Computed values

Al2MnPb (space group I4/mmm, No. 139), with the lattice vectors of MnGaAl2
functional: DFT (PBEsol)
lowest zone-center optical phonon frequency (negative if imaginary): 117.7 cm⁻¹

AgNi2Ta (space group I4/mmm, No. 139)
functional: hybrid DFT (HSE06)
lowest zone-center optical phonon frequency (negative if imaginary): 108.6 cm⁻¹

HfNb5 (space group Cmmm), on the lattice of TaNb5
functional: DFT (r2SCAN)
lowest zone-center optical phonon frequency (negative if imaginary): 93.48 cm⁻¹

AuSn2 (space group Pnnm, No. 58), (010) plane strained biaxially by +4.5%
functional: DFT (PBEsol)
lowest zone-center optical phonon frequency (negative if imaginary): 35.85 cm⁻¹

Hf3PdRu2 (space group P4/mmm, No. 123)
functional: MACE-MPA-0 (machine-learned potential)
lowest zone-center optical phonon frequency (negative if imaginary): 54.93 cm⁻¹

PS3Sb2Sc6 (space group C2/m, No. 12), with the lattice vectors of Sc6As2PS3
functional: PET-OMAD-S (machine-learned potential)
lowest zone-center optical phonon frequency (negative if imaginary): 79.05 cm⁻¹

ordered Ga1.75Al0.25NP (space group P3m1, No. 156)
functional: DFT (PBEsol)
lowest zone-center optical phonon frequency (negative if imaginary): 43.11 cm⁻¹

aluminium arsenate (space group F-43m, No. 216)
functional: DFT (PBEsol)
lowest zone-center optical phonon frequency (negative if imaginary): -122.2 cm⁻¹

wurtzite gallium(III) phosphide, (10-10) plane strained biaxially by +0.75%
functional: r²SCAN+D3(BJ)-ATM
lowest zone-center optical phonon frequency (negative if imaginary): 82.11 cm⁻¹
mean high-frequency relative permittivity: 9.202
direction-averaged n(0): 3.034
measured: unstrained GaP (F-43m): refractive index 3.31; unstrained GaP (zincblende, F-43m): electronic permittivity 9.11 (300 K, derived from refractive index data)

CuIrNbRu (space group Pmmm, No. 47)
functional: MACE-MPA-0 (machine-learned potential)
lowest zone-center optical phonon frequency (negative if imaginary): 116.4 cm⁻¹

CrNi4 (space group I4/m), on the lattice of WNi4
functional: DFT (PBEsol)
lowest zone-center optical phonon frequency (negative if imaginary): 181.8 cm⁻¹

CaNaP (space group P4/nmm, No. 129)
functional: PET-MAD-S 1.6 (machine-learned potential)
lowest zone-center optical phonon frequency (negative if imaginary): 130.0 cm⁻¹
directionally averaged lattice thermal conductivity κ_L at 300 K: 4.525 W m⁻¹ K⁻¹
lattice contribution to the thermal conductivity normal to the c axis at 300 K: 4.301 W m⁻¹ K⁻¹
c-axis lattice thermal conductivity at 300 K: 4.974 W m⁻¹ K⁻¹
directionally averaged lattice thermal conductivity at 300 K without isotope scattering: 4.559 W m⁻¹ K⁻¹

RhTa5 (space group P4/mmm, No. 123), (001) plane strained biaxially by -1%
functional: DFT (r2SCAN)
lowest zone-center optical phonon frequency (negative if imaginary): 74.90 cm⁻¹

Cd2SiO4 (space group I4/mmm)
functional: HISS
lowest zone-center optical phonon frequency (negative if imaginary): 103.0 cm⁻¹

antiperovskite InNTi3, +2% biaxial strain parallel to (001), zero out-of-plane strain
functional: DFT (r2SCAN)
lowest zone-center optical phonon frequency (negative if imaginary): 152.4 cm⁻¹

ordered Sr0.5Ca0.5Fe2Ge2 (space group Cmmm, No. 65)
functional: DFT (r2SCAN)
lowest zone-center optical phonon frequency (negative if imaginary): 54.89 cm⁻¹

D1a Ni4W, +1% [100] uniaxial strain
functional: DFT (r2SCAN)
lowest zone-center optical phonon frequency (negative if imaginary): 178.9 cm⁻¹

Li2Se3Si (space group Imm2, No. 44)
functional: SG4
lowest zone-center optical phonon frequency (negative if imaginary): 41.58 cm⁻¹

Ba2H7Tc (space group Cm, No. 8), applied [001]–[010] shear of +6.75%
functional: PET-OMat-S+D3(BJ) (machine-learned potential)
lowest zone-center optical phonon frequency (negative if imaginary): 68.96 cm⁻¹

Al2MgO6Ti (space group R3, No. 146), -3.6% axial strain along [0001] at fixed cross-section
functional: DFT (r2SCAN)
lowest zone-center optical phonon frequency (negative if imaginary): 268.9 cm⁻¹

CGaW2 (space group P63/mmc, No. 194), at 3 gigapascals
functional: HSE12
lowest zone-center optical phonon frequency (negative if imaginary): 62.33 cm⁻¹

AgNi6Sb (space group P-6m2, No. 187), with the lattice vectors of Ni6InSb
functional: SevenNet-l3i5 (machine-learned potential)
lowest zone-center optical phonon frequency (negative if imaginary): 87.18 cm⁻¹

BaMg2H6 (space group P4/mmm)
functional: AM05+SOC
lowest zone-center optical phonon frequency (negative if imaginary): 155.6 cm⁻¹

BeS4Zn3 (space group I-42m, No. 121)
functional: DFT (PBEsol)
lowest zone-center optical phonon frequency (negative if imaginary): 100.5 cm⁻¹
mean high-frequency relative permittivity: 5.928
direction-averaged n(0): 2.435
birefringence n_∥ − n_⊥ relative to the optic axis: -0.009